Calculated properties

With DFT-r2SCAN, we obtain for Mg$_{2}$Pt$_{2}$Ga (C2/c) a Bader volume averaged over Mg sites of 6.2 Å^3, a Bader volume averaged over Pt sites of 29.1 Å^3 and a Bader volume averaged over Ga sites of 17.0 Å^3.

Calculations on RbKGa$_{2}$F$_{8}$ (I-4) with DFT-r2SCAN yield a Bader volume averaged over Rb sites of 24.6 Å^3, a Bader volume averaged over K sites of 19.4 Å^3, a Bader volume averaged over Ga sites of 8.2 Å^3 and a Bader volume averaged over F sites of 16.9 Å^3.

With DFT-r2SCAN, we obtain for CsCl-type CsAu (Pm-3m) a Bader volume averaged over Cs sites of 35.9 Å^3 and a Bader volume averaged over Au sites of 42.1 Å^3.

Calculations on HfInBi$_{2}$ (R-3m) with r2SCAN+rVV10 yield a Bader volume averaged over Hf sites of 19.1 Å^3, a Bader volume averaged over In sites of 30.7 Å^3 and a Bader volume averaged over Bi sites of 31.5 Å^3.

With r2SCAN+rVV10, we obtain for β′-As$_{2}$Te$_{3}$ a Bader volume averaged over As sites of 20.7 Å^3 and a Bader volume averaged over Te sites of 33.9 Å^3.

With DFT-r2SCAN, we obtain for Sr$_{3}$Si$_{5}$ (Cmcm) a Bader volume averaged over Sr sites of 19.9 Å^3 and a Bader volume averaged over Si sites of 27.3 Å^3.

Calculations on MgGa$_{4}$Al (C2/m) with DFT-r2SCAN yield a Bader volume averaged over Mg sites of 6.7 Å^3, a Bader volume averaged over Ga sites of 21.8 Å^3 and a Bader volume averaged over Al sites of 14.7 Å^3.

With DFT-r2SCAN, we obtain for Ca$_{3}$LaB$_{24}$ (Cmmm) a Bader volume averaged over Ca sites of 13.1 Å^3, a Bader volume averaged over La sites of 19.5 Å^3 and a Bader volume averaged over B sites of 9.4 Å^3.

With r2SCAN+rVV10, we obtain for SrSn3Se4 (Pm) a Bader volume averaged over Sr sites of 19.3 Å^3, a Bader volume averaged over Sn sites of 24.7 Å^3 and a Bader volume averaged over Se sites of 32.1 Å^3.

Calculations on K$_{2}$TlNi$_{3}$F$_{12}$ (R-3m) with r2SCAN+U yield a Bader volume averaged over K sites of 23.8 Å^3, a Bader volume averaged over Tl sites of 15.3 Å^3, a Bader volume averaged over Ni sites of 7.9 Å^3 and a Bader volume averaged over F sites of 14.9 Å^3.

Calculations on YRh$_{2}$PtB (P4/mmm) with DFT-r2SCAN yield a Bader volume averaged over Y sites of 13.3 Å^3, a Bader volume averaged over Rh sites of 17.6 Å^3, a Bader volume averaged over Pt sites of 19.9 Å^3 and a Bader volume averaged over B sites of 6.2 Å^3.

With DFT-r2SCAN, we obtain for CaBiUO$_{2}$ (I4mm) a Bader volume averaged over Ca sites of 13.2 Å^3, a Bader volume averaged over Bi sites of 44.3 Å^3, a Bader volume averaged over U sites of 19.7 Å^3 and a Bader volume averaged over O sites of 13.1 Å^3.